DFT results

the Al2La5Ru3 (110) surface [I213, cubic] (outermost layer Al, subsurface Ru) was studied in DFT-r2SCAN, where its work function φ equals 3.14 eV. Within DFT-r2SCAN, the CrGa (10-11) surface [R-3m, rhombohedral] (outermost layer Cr, subsurface 2 Ga) is found to have a work function φ of 4.38 eV. the Sc5TiZn6 (010) surface [Cmmm, orthorhombic] (outermost layer Sc2Zn2, subsurface ScTiZn2) was studied in DFT-r2SCAN, where its work function φ equals 3.77 eV. the Ba4Ga5SnSr (0001) surface [P-6m2, hexagonal] (outermost layer a half layer of Ba, subsurface SrSn) was studied in DFT-r2SCAN, where its work function φ equals 2.15 eV. The (100) surface of LaRu4P12 [Im-3] (ending in 4 P over 4 Ru) was studied in DFT-r2SCAN, where its work function φ equals 4.92 eV. Within DFT-r2SCAN, the (100) surface of Li2Tm3Ge3 [Cmcm] (ending in Li2Tm3Ge3 over Li2Tm3Ge3) is found to have a work function φ of 3.69 eV. The (013) surface of Y8Si11 [Imm2] (ending in half a plane of Si over Y and Si) was studied in DFT-r2SCAN, where its work function φ equals 3.76 eV. Within DFT-r2SCAN, the (100) surface of Fe6GaAl [P4/mmm] (ending in 4 Fe over Fe2GaAl) is found to have a work function φ of 4.57 eV. Within DFT-r2SCAN, the NiAs-type IrSn (0001) surface (outermost layer Ir, subsurface Sn) is found to have a work function φ of 3.89 eV. Within DFT-r2SCAN, the Ca2Ga3Pt2Sn (010) surface [Cm, monoclinic] (outermost layer Ca2Ga3Pt2Sn, subsurface Ca2Ga3Pt2Sn) is found to have a work function φ of 3.99 eV. The (101) surface of BaPtSn3 [I4mm] (ending in Ba over Sn and Sn) was studied in DFT-r2SCAN, where its work function φ equals 2.10 eV. the copper (01-12) surface [R-3m, rhombohedral] (outermost layer Cu, subsurface Cu) was studied in DFT-r2SCAN, where its work function φ equals 4.59 eV. When Cu (phase not stated) is measured, the work function is 4.48 eV (mean of literature values, surface cleanliness less certain). the Ag2AuY3 (001) surface [P4/mmm, tetragonal] (outermost layer Ag, subsurface Y) was studied in DFT-r2SCAN, where its work function φ equals 4.03 eV. the NiPPd (10-10) surface [P-62m, hexagonal] (outermost layer Pd, subsurface P) was studied in DFT-r2SCAN, where its work function φ equals 4.89 eV. The (101) surface of FeCoSn4 [I422] (ending in half a plane of Sn over Sn and Co) was studied in DFT-r2SCAN, where its work function φ equals 4.25 eV. The (100) surface of Zr4CuP [P4/mcc] (ending in Cu over Zr) was studied in DFT-r2SCAN, where its work function φ equals 3.91 eV. the RuSiTi (001) surface [Pnma, orthorhombic] (outermost layer Ti, subsurface Si) was studied in DFT-r2SCAN, where its work function φ equals 3.50 eV. The (001) surface of Ti8C2N3 [C2/m] (ending in half a plane of N over 4 Ti) was studied in DFT-r2SCAN, where its work function φ equals 4.76 eV. Within r²SCAN+rVV10, the As3Ca5 (10-11) surface [P63/mcm, hexagonal] (outermost layer a half layer of Ca, subsurface As) is found to have a work function φ of 3.13 eV. the CrMg5Rh6 (011) surface [Immm, orthorhombic] (outermost layer Mg, subsurface Rh, Mg and Rh) was studied in DFT-r2SCAN, where its work function φ equals 3.61 eV. Within DFT-r2SCAN, the C14 Fe2Hf (10-10) surface (outermost layer Hf2Fe, subsurface 2 Fe) is found to have a work function φ of 3.93 eV. Within DFT-r2SCAN, the GeSi64 (111) surface [P-43m, cubic] (outermost layer Ge, subsurface 16 Si) is found to have a work function φ of 4.73 eV. The (010) surface of TmPdGa2 [Cmcm] (ending in Tm over 2 Ga) was studied in DFT-r2SCAN, where its work function φ equals 3.55 eV. Within DFT-r2SCAN, the O7RuSr3Ti (103) surface [I4mm, tetragonal] (outermost layer O, subsurface Sr, O, Sr, O and RuO) is found to have a work function φ of 2.92 eV.